1. Ga8P7Sb in I-42m, +1.6% biaxial strain in the (001) plane, other dimensions held: PET-OMAD-S (machine-learned potential) energy relative to the unstrained cell 5.436 meV/atom, mean in-plane stress, positive in tension 2.500 GPa
2. rhombohedral Sn2Ge2Si3 in R3m, (0001) biaxial strain, ε = +1.6%: BEEF-vdW energy relative to the unstrained cell 5.186 meV/atom, mean in-plane stress, positive in tension 2.014 GPa
3. CoNiP in P4/nmm, -3% biaxial strain in the (100) plane: OFR2 energy relative to the unstrained cell 25.30 meV/atom, mean in-plane stress, positive in tension -13.23 GPa
4. monoclinic WMo2Te6 in C2/m, (001) biaxial strain, ε = +1.2%: r2SCAN+rVV10 energy relative to the unstrained cell 1.775 meV/atom, mean in-plane stress, positive in tension 0.863 GPa
5. cubic Cs2AgBiBr6, (111) biaxial strain, ε = +3%: CHGNet 0.3.0 (machine-learned potential) energy relative to the unstrained cell 2.624 meV/atom, mean in-plane stress, positive in tension 0.354 GPa
6. cubic TiTaFeCo in F-43m, -3% biaxial strain parallel to (001), zero out-of-plane strain: MACE-MPA-0 (machine-learned potential) energy relative to the unstrained cell 32.21 meV/atom, mean in-plane stress, positive in tension -13.17 GPa
7. tetragonal LiSr2AuO4 in P4/mmm, (001) biaxial strain, ε = +1%: SevenNet-0 (machine-learned potential) energy relative to the unstrained cell 2.268 meV/atom, mean in-plane stress, positive in tension 2.489 GPa
8. Pb6STe5 in C2/m, -1% biaxial strain in the (010) plane: r2SCAN energy relative to the unstrained cell 1.851 meV/atom, mean in-plane stress, positive in tension -0.888 GPa
9. kesterite Cu2ZnSnSe4 in I-4, +2.25% biaxial strain in the (110) plane, other dimensions held: SG4 energy relative to the unstrained cell 9.866 meV/atom, mean in-plane stress, positive in tension 3.066 GPa
10. tetragonal CdHfF6 in P4/mmm, -2.25% biaxial strain parallel to (001), zero out-of-plane strain: LDA energy relative to the unstrained cell 17.62 meV/atom, mean in-plane stress, positive in tension -7.031 GPa
11. Cu2CdSnTe4 in I-42m, +1.2% biaxial strain in the (110) plane: BEEF-vdW energy relative to the unstrained cell 1.901 meV/atom, mean in-plane stress, positive in tension 0.821 GPa
12. cubic TiRuRhAl in F-43m, (110) biaxial strain, ε = +2.4%: PET-MAD-S 1.6 (machine-learned potential) energy relative to the unstrained cell 17.06 meV/atom, mean in-plane stress, positive in tension 7.843 GPa